Simulation summary

Within PBEsol on r²SCAN+rVV10 geometries, a shorted metal-ferroelectric-metal structure of Pca2_1 Hf0.5Zr0.5O2(001) with O-terminated RuO2(100) as top and bottom electrodes (8 cation planes thick, ordered alloy, rutile RuO2 strained to fit the film, abrupt single-domain model, polarization counted from cubic fluorite, with 1/2 H added for each outermost cation at its top interface, polarized toward the top interface) (remark: not checked against measurements; an electrode reconstructed; an energy is sensitive to spin; the reference film became distorted at an interface; includes any change in the interface's reconstruction) is found to have a change in total energy upon H addition to the stoichiometric interface, vs. H2 at 0 K, uncorrected of -0.77 eV per H added.
a short-circuited Mo(110)/wurtzite Al0.67Sc0.33N(0001)/Mo(110) capacitor (8 cation planes thick, ordered alloy with zigzag chains of the rarer cation, bcc Mo strained to fit the film, abrupt single-domain model, with 1/3 H added for each outermost cation at its top interface, polarized away from the top interface) was studied in PBEsol with a finer k-mesh on r²SCAN+rVV10 geometries (remark: not checked against measurements; includes any change in the interface's reconstruction), where its change in total energy upon H addition to the stoichiometric interface, vs. H2 at 0 K, uncorrected equals -0.09 eV per H added.